Calculated properties

Q: What does an index that was given by hand give for monoclinic Sc4Ga4Ti7GeNb4Sb4O48 (Cm) (gap: HSE06, wavelength: 193, period: 100, width: 30, height: 150) (remark: a lower bound, with an index that was given by hand)?
A: The wire-grid extinction ratio at 193 nm is 64.4 dB.

Task: estimate the DFT (r2SCAN) result for the (111) surface plane of cubic Bi12SnO20 (I23).
Answer: surface energy 0.56 J/m2

Q: What does hybrid DFT (HSE06) give for orthorhombic Na2TaNbO4 (Pmma)?
A: The calculated band gap is 2.30 eV.

Task: estimate the DFT (r2SCAN) result for Sr2Ti3O8 (Cmm2).
Answer: bulk modulus 141 GPa

Task: estimate the Boltzmann equation in r²SCAN, with F's mass set to 58.7 result for pyrite-type NiF2 (temperature: 300, mass of: F, mass: 58.7) (remark: without scattering by spins).
Answer: lattice thermal conductivity along b at 300 K by the Boltzmann equation in r2SCAN, with one element's mass changed 8.57 W/(m K) and lattice thermal conductivity along c at 300 K by the Boltzmann equation in r2SCAN, with one element's mass changed 8.57 W/(m K)

Task: estimate the DFT (r2SCAN) result for monoclinic K12WO6 (P21/c).
Answer: least plasma energy over polarisations 0.15 eV, ratio of the second-greatest to the greatest of the three principal plasma energies 1, share of sunlight that a flat surface absorbs 38 %, transmittance of daylight through a film 10 nm thick 97 %, plasmonic quality −ε1/ε2 at 633 nm 5.22 and reflectance at 633 nm 80 %

Q: What does hybrid DFT (HSE06) give for Sn5TeS4 (Pnma)?
A: The calculated band gap is 1.21 eV.

Task: estimate the r²SCAN+rVV10 result for Ca2TeSe (R-3m).
Answer: volume 28.8 Å³/atom

Q: What does r²SCAN+rVV10 give for trigonal LiLuMg18Se16S4 (P3m1)?
A: The net magnetic moment is 0.00 μB/atom.

Q: What does DFT (r2SCAN) give for triclinic CeHf7O16 (P1)?
A: The shear modulus is 88 GPa and the Young's modulus is 231 GPa.

Task: estimate the DFT (r2SCAN) result for the (010) surface plane of orthorhombic HfZrAu6 (Pmm2).
Answer: surface energy 1.38 J/m2

Task: estimate the hybrid DFT (HSE06) result for rhombohedral InGeSe3 (R-3).
Answer: calculated band gap 1.41 eV

Task: estimate the r²SCAN+rVV10 result for tetragonal Tl4BaTe3 (I4/mcm).
Answer: bulk modulus 28 GPa

Task: estimate the DFT (r2SCAN) result for monoclinic Ba3LaAlSiO8 (Pc) (temperature: 300).
Answer: lattice thermal conductivity along c at 300 K by the Boltzmann equation in r2SCAN 0.91 W/(m K)

Task: estimate the hybrid DFT (HSE06) result for VWSe2S2 (P-6m2).
Answer: calculated band gap 0.72 eV

Q: What does DFT (r2SCAN) give for hexagonal NiSe?
A: The net magnetic moment is 0.00 μB/atom.